Simulation summary

- ordered GeI1.5Cl0.5 (space group P3m1): r²SCAN+D4 theoretical density 4.63 g cm⁻³, formation energy ΔEcp relative to the most competing phases 35 meV per atom